DFT results

When MgCuAl2 (Cmcm) is calculated with r²SCAN, the free-carrier plasma frequency is 6.49 eV, the r.m.s. Fermi speed is 9.92 ×10⁵ m/s, the ρ_0λ product is 12.3 ×10⁻¹⁶ Ω m², the minimum plasma energy ħω_p is 5.50 eV, the largest principal plasma frequency is 7.03 eV and the best-axis ρλ is 10.7 ×10⁻¹⁶ Ω m². We ran r²SCAN on CuIn5 (I4/mcm) and found that its free-carrier plasma frequency is 6.34 eV, its r.m.s. Fermi speed is 10.1 ×10⁵ m/s, its ρ_0λ product is 13.2 ×10⁻¹⁶ Ω m², its minimum plasma energy ħω_p is 5.65 eV, its largest principal plasma frequency is 7.53 eV and its best-axis ρλ is 9.64 ×10⁻¹⁶ Ω m². When Ca2Pd6BiSb (calcium palladium bismuth antimonide) (C2/m) is calculated with r²SCAN, the free-carrier plasma frequency is 3.57 eV, the r.m.s. Fermi speed is 6.00 ×10⁵ m/s, the ρ_0λ product is 25.6 ×10⁻¹⁶ Ω m², the minimum plasma energy ħω_p is 2.38 eV, the largest principal plasma frequency is 4.14 eV and the best-axis ρλ is 20.8 ×10⁻¹⁶ Ω m². We ran r²SCAN on LaNb2Ge2 (lanthanum niobium germanide) (I4/mmm) and found that its free-carrier plasma frequency is 3.59 eV, its r.m.s. Fermi speed is 5.66 ×10⁵ m/s, its ρ_0λ product is 23.1 ×10⁻¹⁶ Ω m², its minimum plasma energy ħω_p is 1.92 eV, its largest principal plasma frequency is 4.17 eV and its best-axis ρλ is 17.6 ×10⁻¹⁶ Ω m². When Sr3In2Bi3 intermetallic (Cmcm) is calculated with r²SCAN+rVV10, the free-carrier plasma frequency is 1.69 eV, the r.m.s. Fermi speed is 4.05 ×10⁵ m/s, the ρ_0λ product is 75.2 ×10⁻¹⁶ Ω m², the minimum plasma energy ħω_p is 1.00 eV, the largest principal plasma frequency is 2.15 eV and the best-axis ρλ is 46.9 ×10⁻¹⁶ Ω m². We ran r²SCAN on Cu2HfSi (copper hafnium silicide) (Cmcm) and found that its free-carrier plasma frequency is 3.56 eV, its r.m.s. Fermi speed is 4.76 ×10⁵ m/s, its ρ_0λ product is 19.9 ×10⁻¹⁶ Ω m², its minimum plasma energy ħω_p is 3.13 eV, its largest principal plasma frequency is 4.06 eV and its best-axis ρλ is 16.0 ×10⁻¹⁶ Ω m². When MgAuGa2 intermetallic (Cmcm) is calculated with r²SCAN, the free-carrier plasma frequency is 6.39 eV, the r.m.s. Fermi speed is 10.1 ×10⁵ m/s, the ρ_0λ product is 13.3 ×10⁻¹⁶ Ω m², the minimum plasma energy ħω_p is 5.06 eV, the largest principal plasma frequency is 7.43 eV and the best-axis ρλ is 10.8 ×10⁻¹⁶ Ω m². When YFe5B2 (yttrium iron boride) (Immm) is calculated with r²SCAN, the free-carrier plasma frequency is 4.09 eV, the r.m.s. Fermi speed is 4.51 ×10⁵ m/s, the ρ_0λ product is 14.0 ×10⁻¹⁶ Ω m², the minimum plasma energy ħω_p is 3.72 eV, the largest principal plasma frequency is 4.27 eV and the best-axis ρλ is 12.8 ×10⁻¹⁶ Ω m². When SrCu2Zn (R3m) is calculated with r²SCAN, the free-carrier plasma frequency is 5.89 eV, the r.m.s. Fermi speed is 7.86 ×10⁵ m/s, the ρ_0λ product is 12.1 ×10⁻¹⁶ Ω m², the minimum plasma energy ħω_p is 3.37 eV, the largest principal plasma frequency is 6.81 eV and the best-axis ρλ is 9.51 ×10⁻¹⁶ Ω m². We ran r²SCAN on Sc4HfP5 (scandium hafnium phosphide) (Immm) and found that its free-carrier plasma frequency is 3.61 eV, its r.m.s. Fermi speed is 7.12 ×10⁵ m/s, its ρ_0λ product is 27.8 ×10⁻¹⁶ Ω m², its minimum plasma energy ħω_p is 3.04 eV, its largest principal plasma frequency is 3.94 eV and its best-axis ρλ is 24.3 ×10⁻¹⁶ Ω m². We ran r²SCAN on La2YAg intermetallic (P4mm) and found that its free-carrier plasma frequency is 2.96 eV, its r.m.s. Fermi speed is 3.43 ×10⁵ m/s, its ρ_0λ product is 20.7 ×10⁻¹⁶ Ω m², its minimum plasma energy ħω_p is 1.01 eV, its largest principal plasma frequency is 3.55 eV and its best-axis ρλ is 14.5 ×10⁻¹⁶ Ω m². When VCu4Au5 intermetallic (P4/mmm) is calculated with r²SCAN, the free-carrier plasma frequency is 5.03 eV, the r.m.s. Fermi speed is 6.17 ×10⁵ m/s, the ρ_0λ product is 13.3 ×10⁻¹⁶ Ω m², the minimum plasma energy ħω_p is 3.71 eV, the largest principal plasma frequency is 5.58 eV and the best-axis ρλ is 11.3 ×10⁻¹⁶ Ω m². We ran r²SCAN on Mg12ZnGa3 intermetallic (P4/mmm) and found that its free-carrier plasma frequency is 6.81 eV, its r.m.s. Fermi speed is 9.90 ×10⁵ m/s, its ρ_0λ product is 11.0 ×10⁻¹⁶ Ω m², its minimum plasma energy ħω_p is 6.23 eV, its largest principal plasma frequency is 7.09 eV and its best-axis ρλ is 10.2 ×10⁻¹⁶ Ω m². When Sr2MgPt3Si4 (strontium magnesium platinum silicide) (P-4m2) is calculated with r²SCAN, the free-carrier plasma frequency is 4.73 eV, the r.m.s. Fermi speed is 6.43 ×10⁵ m/s, the ρ_0λ product is 14.7 ×10⁻¹⁶ Ω m², the minimum plasma energy ħω_p is 3.40 eV, the largest principal plasma frequency is 5.27 eV and the best-axis ρλ is 12.0 ×10⁻¹⁶ Ω m². We ran r²SCAN+rVV10 on Sr2Sn2Bi intermetallic (Cmmm) and found that its free-carrier plasma frequency is 3.56 eV, its r.m.s. Fermi speed is 7.53 ×10⁵ m/s, its ρ_0λ product is 31.4 ×10⁻¹⁶ Ω m², its minimum plasma energy ħω_p is 2.58 eV, its largest principal plasma frequency is 4.18 eV and its best-axis ρλ is 26.4 ×10⁻¹⁶ Ω m². We ran r²SCAN on Mn2CoZn (P4mm) and found that its free-carrier plasma frequency is 4.14 eV, its r.m.s. Fermi speed is 4.91 ×10⁵ m/s, its ρ_0λ product is 14.4 ×10⁻¹⁶ Ω m², its minimum plasma energy ħω_p is 3.73 eV, its largest principal plasma frequency is 4.33 eV and its best-axis ρλ is 13.0 ×10⁻¹⁶ Ω m². We ran r²SCAN on Sr2Mg6Si3 (strontium magnesium silicide) (P-62m) and found that its free-carrier plasma frequency is 2.35 eV, its r.m.s. Fermi speed is 4.10 ×10⁵ m/s, its ρ_0λ product is 38.7 ×10⁻¹⁶ Ω m², its minimum plasma energy ħω_p is 1.71 eV, its largest principal plasma frequency is 3.28 eV and its best-axis ρλ is 21.1 ×10⁻¹⁶ Ω m². When SrRhZnGa intermetallic (R3m) is calculated with r²SCAN, the free-carrier plasma frequency is 5.05 eV, the r.m.s. Fermi speed is 7.09 ×10⁵ m/s, the ρ_0λ product is 14.9 ×10⁻¹⁶ Ω m², the minimum plasma energy ħω_p is 2.52 eV, the largest principal plasma frequency is 5.93 eV and the best-axis ρλ is 11.4 ×10⁻¹⁶ Ω m². We ran r²SCAN on Sc5Ni4Pd intermetallic (P4/mmm) and found that its free-carrier plasma frequency is 5.90 eV, its r.m.s. Fermi speed is 5.77 ×10⁵ m/s, its ρ_0λ product is 8.37 ×10⁻¹⁶ Ω m², its minimum plasma energy ħω_p is 5.49 eV, its largest principal plasma frequency is 6.09 eV and its best-axis ρλ is 7.87 ×10⁻¹⁶ Ω m². We ran r²SCAN on Pd12InSb3 (palladium indium antimonide) (P4/mmm) and found that its free-carrier plasma frequency is 3.26 eV, its r.m.s. Fermi speed is 3.60 ×10⁵ m/s, its ρ_0λ product is 18.6 ×10⁻¹⁶ Ω m², its minimum plasma energy ħω_p is 2.66 eV, its largest principal plasma frequency is 3.52 eV and its best-axis ρλ is 15.8 ×10⁻¹⁶ Ω m². We ran r²SCAN on La5NiGa2 intermetallic (Pbam) and found that its free-carrier plasma frequency is 1.87 eV, its r.m.s. Fermi speed is 1.98 ×10⁵ m/s, its ρ_0λ product is 30.2 ×10⁻¹⁶ Ω m², its minimum plasma energy ħω_p is 1.55 eV, its largest principal plasma frequency is 2.09 eV and its best-axis ρλ is 24.7 ×10⁻¹⁶ Ω m². We ran r²SCAN on CoRh2Pt6 intermetallic (C2/m) and found that its free-carrier plasma frequency is 5.81 eV, its r.m.s. Fermi speed is 4.42 ×10⁵ m/s, its ρ_0λ product is 7.24 ×10⁻¹⁶ Ω m², its minimum plasma energy ħω_p is 3.90 eV, its largest principal plasma frequency is 7.04 eV and its best-axis ρλ is 4.74 ×10⁻¹⁶ Ω m². We ran r²SCAN on Sc3PtN (scandium platinum nitride) (Pnma) and found that its free-carrier plasma frequency is 2.06 eV, its r.m.s. Fermi speed is 1.74 ×10⁵ m/s, its ρ_0λ product is 22.8 ×10⁻¹⁶ Ω m², its minimum plasma energy ħω_p is 1.85 eV, its largest principal plasma frequency is 2.25 eV and its best-axis ρλ is 19.0 ×10⁻¹⁶ Ω m². We ran r²SCAN on S2Sc3Se2 (C2/m) and found that its free-carrier plasma frequency is 3.05 eV, its r.m.s. Fermi speed is 4.65 ×10⁵ m/s, its ρ_0λ product is 25.6 ×10⁻¹⁶ Ω m², its minimum plasma energy ħω_p is 2.78 eV, its largest principal plasma frequency is 3.29 eV and its best-axis ρλ is 20.9 ×10⁻¹⁶ Ω m².